Simulation summary

Q: What does HSE06//r2SCAN+rVV10 give for Ge(100)-(2×1) with each dimer capped by two H, one per atom, plus 12.5 adsorbed O per nm² (A = 1.28 nm² per surface cell) (remark: a rebuilt layer, which a real surface needn't reach; r2SCAN+rVV10 missed its lab check on level shifts)?
A: The vacuum potential energy step change from the unmodified surface, relative to the deep-slab potential is 1.75 eV.

Q: What does HSE06//r2SCAN+rVV10 give for restructured low-cristobalite SiO2(101) carrying NH2, after uptake of 1.2 HCl nm⁻² (A = 1.63 nm² per surface cell) (remark: the surface is metastable, as it has a lower form)?
A: The vacuum potential energy step change from the unmodified surface, relative to the deep-slab potential is 1.10 eV.

Q: What does HSE06//r2SCAN+rVV10 give for F-substituted GaN(0001) (3.8 N per nm² → 3 F each, F/Ga_top = 3/4) (A = 1.05 nm² per surface cell) (remark: a rebuilt layer, which a real surface needn't reach; the polar slab has an unscreened field)?
A: The vacuum potential energy step change from the unmodified surface, relative to the deep-slab potential is 0.07 eV.